Formula & Case & Theory & Remark & Result \\
\hline
a-InGaZnO$_4$ cooled at a rate of 3 × 10¹² K/s & O atom (bonded to 2 In and 1 Zn at 1.96 to 2.11 Å), defect-free, quenched sample 8 & r2SCAN with semicore states & such values missed their lab check; a learned potential made the glass; the sign means little, as η is near 1 & ¹⁷O NMR quadrupolar coupling parameter C_Q 4.76 MHz \\
a-In-Ga-O (cation ratio In:Ga = 1:1) & O atom (of a hydroxyl; neighbours Ga at 1.90 Å (which has 4 O), Ga at 1.90 Å (4 O); H at 1.002 Å; 1.0 Å from the defect) at an O vacancy holding two H (charge +2; as one H on metal and a hydroxyl; the missing O was bonded to 1 In and 2 Ga; nearest metals In at 2.0 Å, Ga at 2.2 Å, Ga at 2.2 Å, Ga at 3.2 Å and In at 3.3 Å) & r2SCAN & such values missed their lab check; a learned potential made the glass; the structure isn't a minimum in HSE06 & ¹⁷O NMR quadrupolar coupling parameter C_Q 5.99 MHz; asymmetry parameter η of the electric field gradient tensor 0.29 \\
non-crystalline In–Ga–Zn oxide with [In]:[Ga]:[Zn] = 4:2:3 & O atom (bonded to 3 In and 1 Zn at 1.88 to 2.45 Å), defect-free, quenched sample 4 & r2SCAN with semicore states & such values missed their lab check; a learned potential made the glass; the sign means little, as η is near 1 & ¹⁷O NMR quadrupolar coupling parameter C_Q 3.35 MHz \\
amorphous In-Ga-Zn oxide (In:Ga:Zn = 2:1:1) & O atom (bonded to 1 In, 1 Ga and 2 Zn; 2.82 Å from the defect) at interstitial H (charge -1; as a hydroxyl; nearest metals Zn at 2.5 Å, Zn at 2.6 Å, Ga at 2.7 Å, In at 2.8 Å and Ga at 3.0 Å) & LAK on r2SCAN geometries & such values missed their lab check; a learned potential made the glass; the structure isn't a minimum in HSE06; metals trap two of the electrons, and in HSE06 such forms are almost never as stable as charge +1; includes a lasting rearrangement of the glass & ¹⁷O NMR quadrupolar coupling parameter C_Q 2.96 MHz \\
a-In-Zn-O (cation ratio In:Zn = 1:1) & O atom (bonded to 3 In and 1 Zn at 2.08 to 2.25 Å), defect-free, quenched sample 2 & r2SCAN & such values missed their lab check; a learned potential made the glass & ¹⁷O NMR quadrupolar coupling parameter C_Q -2.89 MHz; asymmetry parameter η of the electric field gradient tensor 0.67 \\
a-In-Ga-O (cation ratio In:Ga = 3:1) & O atom (bonded to 1 In and 2 Ga at 1.86 to 2.14 Å), defect-free, quenched sample 1 & r2SCAN with semicore states & such values missed their lab check; a learned potential made the glass & ¹⁷O NMR quadrupolar coupling parameter C_Q 4.53 MHz \\
non-crystalline In–Ga–Zn oxide with [In]:[Ga]:[Zn] = 2:1:3 & O atom (bonded to 1 In and 2 Zn; 3.72 Å from the defect) at interstitial H (charge -1; as a hydroxyl; nearest metals Zn at 2.4 Å, Zn at 2.6 Å, In at 2.7 Å, In at 2.7 Å and Zn at 2.8 Å) & r2SCAN & such values missed their lab check; a learned potential made the glass; it may ionize in a larger cell; metals trap two of the electrons, and in HSE06 such forms are almost never as stable as charge +1; includes a lasting rearrangement of the glass & ¹⁷O NMR quadrupolar coupling parameter C_Q 4.23 MHz; asymmetry parameter η of the electric field gradient tensor 0.33 \\
amorphous In-Ga-Zn oxide (In:Ga:Zn = 3:1:2) & O atom (bonded to 3 In and 1 Zn; 2.43 Å from the defect) at interstitial H (charge +1; as a hydroxyl; nearest metals In at 2.6 Å, In at 2.7 Å, In at 2.8 Å, Ga at 2.8 Å and In at 2.9 Å) & r2SCAN & such values missed their lab check; a learned potential made the glass & ¹⁷O NMR quadrupolar coupling parameter C_Q -2.71 MHz; asymmetry parameter η of the electric field gradient tensor 0.75 \\
non-crystalline In–Ga–Zn oxide with [In]:[Ga]:[Zn] = 4:1:1 & O atom (bonded to 3 In and 1 Ga; 3.38 Å from the defect) at an O vacancy holding two H (charge 0; as two H on metals; the missing O was bonded to 3 In and 1 Zn; nearest metals In at 2.1 Å, In at 2.1 Å, In at 2.1 Å, In at 3.3 Å and In at 3.8 Å) & HSE06 on r2SCAN geometries & such values missed their lab check; a learned potential made the glass; includes a lasting rearrangement of the glass & ¹⁷O NMR quadrupolar coupling parameter C_Q -1.97 MHz \\
Ga$_2$O$_3$ with an amorphous structure & O atom (bonded to 3 Ga; 3.16 Å from the defect) at an O vacancy holding one H (charge +1; as H on metal; the missing O was bonded to 3 Ga; nearest metals Ga at 1.7 Å, Ga at 1.9 Å, Ga at 2.5 Å, Ga at 3.1 Å and Ga at 3.5 Å) & HSE06 on r2SCAN geometries & such values missed their lab check; a learned potential made the glass & ¹⁷O NMR quadrupolar coupling parameter C_Q 6.20 MHz \\
non-crystalline In–Ga–Zn oxide with [In]:[Ga]:[Zn] = 1:2:1 & O atom (bonded to 2 Ga and 1 Zn; 2.87 Å from the defect) at an O vacancy holding one H (charge +1; as H on metal; the missing O was bonded to 3 Ga; nearest metals Ga at 1.9 Å, Ga at 2.3 Å, Ga at 2.3 Å, Zn at 2.5 Å and Ga at 3.4 Å) & LAK on r2SCAN geometries & such values missed their lab check; a learned potential made the glass & ¹⁷O NMR quadrupolar coupling parameter C_Q 4.18 MHz \\
non-crystalline In–Ga–Zn oxide with [In]:[Ga]:[Zn] = 2:3:1 & O atom (bonded to 1 In and 2 Ga at 1.83 to 2.09 Å), defect-free, quenched sample 1 & LAK on r2SCAN geometries & such values missed their lab check; a learned potential made the glass & ¹⁷O NMR quadrupolar coupling parameter C_Q 4.21 MHz \\